Simulation summary

Task: estimate the r2SCAN+rVV10 result for a random alloy of GaSb0.978N0.022 (space group F-43m, #216).
Answer: average first-neighbour Ga–Sb interatomic distance 2.64 angstrom and average first-neighbour Ga–N interatomic distance 2.06 angstrom

Task: estimate the r2SCAN result for a random alloy of Hf0.733Zr0.267C (space group Fm-3m, #225).
Answer: average first-neighbour Hf–C interatomic distance 2.33 angstrom and average first-neighbour Zr–C interatomic distance 2.34 angstrom

Q: What does r2SCAN give for a random alloy of LaSc0.5Rh0.5O3 (space group Pnma, #62)?
A: The average first-neighbour Sc–O interatomic distance is 2.08 angstrom and the average first-neighbour Rh–O interatomic distance is 2.06 angstrom.

Q: What does r2SCAN+U give for a random alloy of V0.75Ge0.25O2 (space group Pmma, #51)?
A: The average first-neighbour V–O interatomic distance is 1.93 angstrom and the average first-neighbour Ge–O interatomic distance is 1.90 angstrom.

Q: What does r2SCAN give for a random alloy of Ti3.667V1.333Te4 (space group I4/m, #87)?
A: The average first-neighbour Ti–Ti interatomic distance is 2.90 angstrom, the average first-neighbour Ti–V interatomic distance is 2.90 angstrom, the average first-neighbour Ti–Te interatomic distance is 2.87 angstrom, the average first-neighbour V–V interatomic distance is 2.87 angstrom and the average first-neighbour V–Te interatomic distance is 2.83 angstrom.

Task: estimate the r2SCAN result for a random alloy of La2Sn1.8Zr0.2O7 (space group Fd-3m, #227).
Answer: average first-neighbour Sn–O interatomic distance 2.08 angstrom and average first-neighbour Zr–O interatomic distance 2.11 angstrom

Q: What does r2SCAN+rVV10 give for a random alloy of BiSbTe3 (space group R-3m, #166)?
A: The average first-neighbour Bi–Te interatomic distance is 3.15 angstrom and the average first-neighbour Sb–Te interatomic distance is 3.10 angstrom.

Q: What does r2SCAN+rVV10 give for a random alloy of W0.95V0.05S2 (space group R3m, #160)?
A: The average first-neighbour W–S interatomic distance is 2.40 angstrom and the average first-neighbour V–S interatomic distance is 2.36 angstrom.